Calculated properties

## hydroxylated α-cristobalite SiO$_{2}$(101) (single silanols, 4.9 OH/nm²), reaction O-H* + SiI4 → O-SiI3* + HI (first ligand exchange), slab area 1.63 nm² per cell
r2SCAN+rVV10 results
remark: charges from the smooth valence density
Bader charge on the reacting O atom in the transition state: -1.56 e
Bader charge on the reacting H atom in the transition state: 0.71 e
Bader charge on the reacting Si atom in the transition state: 1.86 e
Bader charge on the reacting I atom in the transition state: -0.45 e

## SiCl$_{3}$OH* splitting into SiCl$_{3}$* and OH* on the (112) facet of tetragonal WSi$_{2}$, Si-terminated, with 12.9 O per nm² preadsorbed, cell cross-section 1.24 nm^2
r2SCAN+rVV10//rev-vdW-DF2 results
remark: the same calculation in rev-vdW-DF2 missed its lab check on clean surfaces' barriers; the surface itself rearranges; it may split as it lands; may include a further rebuilding of the surface; only an estimate, as no saddle converged
forward barrier E$_{a}$,fwd, referenced to the adsorbed reactant: 1.90 eV

## the transition state of the gas-phase protolysis Ni(CH2CHCH2)Cp + (CH3)2NNH2 → Ni(CH3N(CH3)NH)Cp + CH3CHCH2, singlet path
ωB97X-D3(BJ) results
imaginary frequency ν‡ (absolute value): 1484 cm-1
q$_{Hirshfeld}$ (first reactant fragment): -0.02 e

## interstitial-type H defect near the boundary of non-crystalline HfO$_{2}$ on non-crystalline SiO$_{2}$, host a-HfO$_{2}$, depth from interface 1: 4.0 Å, bonded neighbors: 1 O at q = +2, 3 Hf at q = -1
HSE06 results
remark: one site in one model; the glass itself may hold the carrier; not converged with the cell's size; this method missed its lab check; includes rebonding
vertical defect level above the valence band edge of amorphous HfO$_{2}$, charge state +2 to +1: 2.10 eV
relaxation energy after the vertical transition from charge +2 to +1: 2.01 eV
ΔQ between the relaxed geometries of charge states +2 and +1: 9.0 amu^½ Å

## an O vacancy holding one H in amorphous In-Al-Zn oxide (In:Al:Zn = 3:1:2), mean over sites
r2SCAN + transition-state theory results
remark: a learned potential made the glass; not checked against measurements; in r2SCAN it would probably ionise first at some sites
log10 hopping rate [s⁻¹], metal-bound H to OH, lowest-E$_{a}$ hop, charge state +1, 100 °C: 1.2
log10 hopping rate [s⁻¹], metal-bound H to OH, lowest-E$_{a}$ hop, charge state +1, 250 °C: 4.5
log10 hopping rate [s⁻¹], metal-bound H to OH, lowest-E$_{a}$ hop, charge state +1, 400 °C: 6.5

## the gas-phase ligand exchange Hf(N(CH3)2)4 + Zn(C2H5)2 → Hf(N(CH3)2)3(C2H5) + Zn(N(CH3)2)(C2H5)
ωB97M-V//ωB97X-D3(BJ) results
remark: not checked against measurements
enthalpy change from reactants to products at 298 K: 70.5 kJ/mol
Gibbs free energy of reaction at 100 °C and 1 bar: 65.6 kJ/mol
Gibbs free energy of reaction at 200 °C and 1 bar: 63.9 kJ/mol
Gibbs free energy of reaction at 300 °C and 1 bar: 62.0 kJ/mol
Gibbs free energy of reaction at 400 °C and 1 bar: 60.1 kJ/mol

## beta-trisilicon tetranitride (P6$_{3}$/m, No. 176), nearest-neighbor Hf$_{Si}$–Hf$_{Si}$ pair, energetically preferred configuration in each charge state
HSE06 results
remark: not checked against measurements
hydrostatic strain-induced shift in formation energy for charge state q = 0 at ΔV/V = -1.5%: 569 meV
hydrostatic strain-induced shift in formation energy for charge state q = 0 at ΔV/V = +1.5%: -561 meV
E$_{form}$(ε$_{biax}$ = -2%) − E$_{form}$(ε$_{biax}$ = 0), (001) plane, q = 0: 800 meV
E$_{form}$(ε$_{biax}$ = +2%) − E$_{form}$(ε$_{biax}$ = 0), (001) plane, q = 0: -942 meV
ΔE$_{form}$ (-1% strain, uniaxial stress ∥ [100], q = 0, most stable orientation): 60 meV
ΔE$_{form}$ (+1% strain, uniaxial stress ∥ [100], q = 0, most stable orientation): -182 meV

## amorphous InGaZnO_x (In/Ga/Zn molar ratio 1/4/1), Ga atom (bonded to 5 O; 2.81 Å from the defect) at an O vacancy (charge +2; the missing O was bonded to 1 In and 2 Ga; nearest metals Ga at 2.6 Å, In at 2.6 Å, Ga at 2.8 Å, Ga at 3.0 Å and Ga at 3.2 Å)
LAK on r2SCAN geometries results
remark: such values missed their lab check; a learned potential made the glass
C_Q(⁷¹Ga): -16.8 MHz

## Si(OEt)4 adsorbed on hydroxylated monoclinic HfO2(001), with 7.6 bridging OH per nm², coverage 0.95 per nm², intact
RPBE-D3//r2SCAN+rVV10 results
remark: not checked against measurements
adsorbate binding energy E$_{b}$ (more negative = stronger binding): -1.28 eV

## AlN (aluminium nitride), nearest-neighbor H$_{i}$–Zr$_{Al}$ pair, charge -1, spin 1/2, about Cs symmetry, nucleus: H with 2 Al at 1.77 to 1.78 Å and 1 Zr at 1.85 Å, part of the defect, 1.85 Å from the atom with the most spin
HSE06 results
smallest-magnitude principal value of the ¹H hyperfine tensor: -7.98 MHz
¹H A-tensor principal component of second-largest magnitude: -18.8 MHz
¹H A-tensor principal component of greatest magnitude: -30.5 MHz

## adsorbate-free Mo(110), band of the Mo-C stretch of C bonded to three Mo, O and W (mixed with the skeletal bend at C bonded to O and W; skeletal bend at W bonded to five C and four Mo; the higher in wavenumber of 2 such; one mode per cell) at the reacting site after the step W(CO)6 → W(CO)5* + CO*, supercell cross-section 1.1 nm²
r2SCAN+rVV10 results
remark: the product may have lower forms
mean length of the bonds involved in the stretch: 2.195 Å
Cartesian interatomic force constant along the bond: 5.2 eV/Å²
portion of the band attributable to the stated motion: 28 %

## ordered Hf$_{0.5}$Zr$_{0.5}$O$_{2}$ (Pc, No. 7), nearest-neighbor Va$_{Hf}$–Ta$_{Hf}$ pair, polar orthorhombic phase, alternating Hf/Zr (001) layers, charge state -3
r²SCAN results
remark: such values missed their lab check
initial-state O 1s core-level binding energy shift relative to the pristine crystal for an atom 3.1 Å from the defect center: -1.08 eV
initial-state O 1s core-level binding energy shift relative to the pristine crystal for an atom 3.2 Å from the defect center: -0.87 eV
initial-state O 1s core-level binding energy shift relative to the pristine crystal for an atom 3.3 Å from the defect center: -0.90 eV
initial-state O 1s core-level binding energy shift relative to the pristine crystal for an atom 3.4 Å from the defect center: -0.33 eV
initial-state O 1s BE shift vs. pristine bulk (one atom at 3.8 Å from the defect center, lower-valued of 2 distinct environments there): -1.07 eV
initial-state chemical shift of the oxygen 1s binding energy, referenced to the perfect lattice, for the atom with the higher value of 2 distinct kinds lying 3.8 Å from the centre of the defect: -0.12 eV

## ZnTe (F-43m) with Br replacing 3.12% of the Te atoms (5.6×10²⁰ cm⁻³), without spin-orbit coupling, r2SCAN+rVV10 cell size and shape kept as before doping, periodically spaced neutral dopants
r²SCAN results
remark: not checked against measurements
ΔE of the lowest split CBM level (doped minus undoped): -0.209 eV
CB-edge spectral weight in the lowest split level: 75 %
conduction band edge shift ΔE$_{c}$ on doping (second-lowest split level): 0.185 eV
unfolding weight of the second CBM sublevel in order of increasing energy: 22 %

## amorphous ternary oxide containing indium and zinc in a mole ratio of 1 to 2, O atom (bonded to 1 In and 3 Zn; 2.66 Å from the defect) at an O vacancy holding two H (charge +2; as one H on metal and a hydroxyl; the missing O was bonded to 2 In and 2 Zn; nearest metals Zn at 1.9 Å, In at 2.4 Å, Zn at 2.7 Å, In at 2.7 Å and Zn at 3.1 Å)
r²SCAN results
remark: not checked against measurements; a learned potential made the glass; without the cell's charged background, about 0.2 eV higher per unit of positive charge; with the core hole its sign may differ
O 1s binding energy shift without final-state effects, relative to the O average in the defect-free film: 0.16 eV
O 1s BE shift (initial state only, same atom, defective minus pristine): 0.12 eV

## aqueous conversion of [Te(HO2)2(OH)2(H2O)] (distorted square pyramidal, singlet, ligand bound by 2 O, protonated at O ×2) to [Te(HO2)2(OH)2] (seesaw, singlet, ligand bound by 2 O, protonated at O ×2), balanced by liquid water; ligand, in any protonation state: peroxide
ωB97M-V/SMD//B3LYP-D4 with no outer waters results
remark: not checked against measurements
standard Gibbs energy change (ΔG°, 25 °C): -6.9 kJ/mol

## amorphous In-Ga-Zn oxide (In:Ga:Zn = 10:1:1), O atom (bonded to 3 In and 1 Zn; 3.71 Å from the defect) at an O vacancy (charge 0; the missing O was bonded to 2 In and 1 Ga; nearest metals Ga at 1.5 Å, In at 1.6 Å, In at 2.3 Å, In at 3.2 Å and In at 3.5 Å)
HSE06 on r2SCAN geometries results
remark: such values missed their lab check; a learned potential made the glass
nuclear quadrupole coupling constant C_Q of ¹⁷O: -4.75 MHz

## gaseous SbCl3(OMe2)⁻, doublet, in loosely held pieces, anion of: trichloro(dimethyl ether)antimony
ωB97X-D3(BJ) results
energy of zero-point vibrations: 2.273 eV

## polar Pca2₁ phase of ZrO$_{2}$ with 3.12 cat.% Al and Cl on 1.56% of anion sites, fully relaxed, one Zr$_{31}$AlO$_{63}$Cl SQS, uniform switching through the tetragonal P4_2/nmc structure
HSE06 on r2SCAN+rVV10 geometries results
remark: not checked against measurements
energy barrier for polarization reversal: 33.6 meV per formula unit

## reaction Mo((CH3)3CN)2(N(CH3)2)2* → Mo((CH3)3CN)(N(CH3)2)2* + (CH3)3CN* on Si-terminated tetragonal MoSi2(112) precovered with 19.4 Mo per nm², cell cross-section 1.65 nm^2
harmonic transition-state theory on rev-vdW-DF2 results
remark: this method missed its lab check on clean surfaces' barriers; an adsorbed state may be short-lived; only an estimate, as no saddle converged; may be too fast, as any rise to the separated fragments isn't counted
log10 of the forward rate constant in s⁻¹ at 200 °C: 10.6
log10 of the forward rate constant in s⁻¹ at 300 °C: 11.3
log10 of the forward rate constant in s⁻¹ at 400 °C: 11.8

## amorphous In-Ga-Zn oxide (In:Ga:Zn = 2:3:1), Ga atom (bonded to 5 O at 1.81 to 2.06 Å), defect-free, quenched sample 6
LAK on r2SCAN geometries results
remark: such values missed their lab check; a learned potential made the glass
C_Q(⁷¹Ga): -37.1 MHz

## reaction Rh(acac)(cod)(g) → Rh(s) + 11/2 C2H2(g) + 2 CO(g) + 4 H2(g), acac: acetylacetonate, cod: 1,5-cyclooctadiene
RPBE//rev-vdW-DF2 results
remark: this method missed its lab check, putting depositions too far uphill
reaction energy from total electronic energies: 14.72 eV
Δ$_{r}$G at 200 °C, p$_{i}$ = 1 bar for every gas: 5.41 eV
Δ$_{r}$G at 300 °C, p$_{i}$ = 1 bar for every gas: 3.78 eV
Δ$_{r}$G at 400 °C, p$_{i}$ = 1 bar for every gas: 2.15 eV

## Zn$_{0.67}$Mg$_{0.33}$O in the flat-layer P6_3/mmc-type hexagonal structure (planarity imposed), cation sites 8.33% occupied by Al and 4.17% vacant for charge neutrality, fully relaxed Zn$_{26}$Mg$_{16}$Al$_{4}$O$_{48}$ supercell, one special quasi-random structure
r²SCAN results
remark: not checked against measurements
cell parameter a: 3.418 Å
lattice constant c: 4.324 Å

## non-crystalline Al$_{2}$O$_{3}$ carrying 7.2 fluorine atoms per nm² of surface, F atom (bonded to C; one of 2 alike) of intact adsorbed CF2, areal coverage of 0.90 per square nanometer
r2SCAN ΔSCF on r2SCAN+rVV10 geometries results
remark: not checked against measurements; one small patch, and a learned potential made the glass; the surface is metastable, as it has a lower form; at best metastable, as a reacted form is lower; less sure, as electrons probably drifted into a level that the hole pulls down
F 1s binding energy minus that of F bonded to C in gaseous CF$_{2}$: 0.79 eV
core-hole screening part of the F 1s CLS relative to F bonded to C in an isolated CF$_{2}$ molecule: -1.66 eV

## the reaction NiCp(NO)* → Ni(Cp)* + NO* on Al/Ni-terminated NiAl(110) precovered with 4.3 C2H5 per nm², 0.94 nm² cell
r2SCAN+rVV10//rev-vdW-DF2 results
remark: the same calculation in rev-vdW-DF2 missed its lab check on clean surfaces' barriers; the barrier may be too high, as the path starts above the reactants' lowest state; the layer rearranges into a higher form than its reference, and a lower one may exist
E$_{a}$,app (from the gas-phase reactant): -1.53 eV
E$_{TS}$(covered) − E$_{TS}$(clean), both relative to the gas phase: 0.34 eV